Simulation summary

Calculations on the (01$\bar{1}$1) surface of SrAl$_2$H$_2$ [P$\bar{3}$m1, No. 164] (outermost layer H, subsurface Al) with r²SCAN yield a surface energy of 0.9 J/m2.
Calculations on the (10$\bar{1}$) surface of LaNb$_3$O$_9$ [P2$_1$/m, No. 11] (outermost layer 2 O, subsurface La and O) with r²SCAN yield a surface energy of 1.0 J/m2.
Calculations on the (11$\bar{1}$) surface of Y$_2$O$_2$(O$_2$) [C2/m, No. 12] (outermost layer O, subsurface O and Y) with r²SCAN yield a surface energy of 1.0 J/m2.
Calculations on the (001) surface of Ti5NbBi2 [P-4m2] (ending in half a plane of Ti over Bi) with r²SCAN yield a surface energy of 1.4 J/m2.
With r²SCAN, we obtain for the (001) surface of Ba$_3$LaB$_{24}$ [P4/mmm, No. 123] (outermost layer half a layer of Ba, subsurface B, 4 B, B, Ba, B, 4 B, B and La) a surface energy of 2.5 J/m2.
Calculations on the (001) surface of Rb$_2$PuO$_2$Cl$_4$ [C2/m, No. 12] (outermost layer Rb, subsurface O) with r²SCAN+rVV10 yield a surface energy of 0.2 J/m2.
Calculations on the (010) surface of Nb$_3$AlC [Cmcm, No. 63] (outermost layer Al, subsurface 2 Nb) with r²SCAN yield a surface energy of 2.5 J/m2.
Calculations on the (31$\bar{1}$) surface of Sr$_2$Cu$_2$ZrSe$_5$ [C2/m, No. 12] (outermost layer Cu, subsurface SrSe) with r²SCAN yield a surface energy of 0.4 J/m2.
Calculations on the (20$\bar{1}$) surface of V$_3$Te$_4$ [C2/m, No. 12] (outermost layer Te, subsurface VTe) with r²SCAN yield a surface energy of 0.2 J/m2.
With r²SCAN, we obtain for the (103) surface of UMn$_2$Ge$_2$ [I4/mmm, No. 139] (outermost layer Mn, subsurface Ge) a surface energy of 1.2 J/m2.
With r²SCAN, we obtain for the (100) surface of YbSe$_2$ [P4/nmm, No. 129] (outermost layer YbSe$_2$, subsurface YbSe$_2$) a surface energy of 0.9 J/m2.
Calculations on the (11$\bar{2}$1) surface of YRu$_3$Si$_2$ [P6/mmm, No. 191] (outermost layer half a layer of Ru, subsurface YRu$_2$Si$_2$) with r²SCAN yield a surface energy of 1.9 J/m2.
With r²SCAN, we obtain for the (11$\bar{2}$2) surface of high quartz (silica) (outermost layer O, subsurface Si) a surface energy of 2.5 J/m2. When SiO2 (phase not stated) is measured, the mean surface energy is 0.287 J/m² (surface free energy in vacuo).
Calculations on the (10$\bar{1}$) surface of C$_{12}$H$_{14}$N$_2$NiO$_4$ [C2/c, No. 15] (outermost layer half a layer of H, subsurface 0.5 H (out of C$_2$H), half a layer of H, half a layer of N, half a layer of C, half a layer of CH, half a layer of H, half a layer of H, H, H, half a layer of CH, half a layer of C, half a layer of N, half a layer of H, C$_2$H$_{0.5}$ (out of C$_2$H), O, half a layer of H and O) with r²SCAN+rVV10 yield a surface energy of 0.3 J/m2.
Calculations on the (111) surface of PbSe (lead selenide) [Cmcm, No. 63] (outermost layer PbSe, subsurface PbSe) with r²SCAN+rVV10 yield a surface energy of 0.4 J/m2.
With r²SCAN, we obtain for the (100) surface of Ni2Ge [Pnma] (ending in Ni over Ni and Ge) a surface energy of 1.4 J/m2.